## solute Zr at the Σ9 (111)/(-1-15) asymmetric grain boundary ([1-10] tilt axis) in fcc copper, solute on the Cu site 1.0 Å away from the interface plane, boundary area of 1.00 nm² per solute atom
r2SCAN results
remark: this method missed its lab check
segregation energy from a substitutional site in bulk Cu (negative if bound): -0.64 eV